First-principles data

1. RhGe2 in Fm-3m, lattice parameters set to RhSn2 values: LDA (VWN) calculated bandgap energy 0.00 eV